Simulation summary

When gaseous GaEtCl2 (name: dichloro(ethyl)gallium) is calculated with binary-encounter-Bethe (BEB) theory on G0W0 levels//ωB97X-D3(BJ) (remark: this method missed its lab check), the peak value of the total electron ionisation cross-section Q_ion is 15.3 Å². When gaseous SiH2(NH2)2 (name: diaminosilane) is calculated with binary-encounter-Bethe (BEB) theory on Hartree-Fock orbitals with an ωB97M-V threshold (remark: this method missed its lab check), the peak value of the total electron ionisation cross-section Q_ion is 8.87 Å².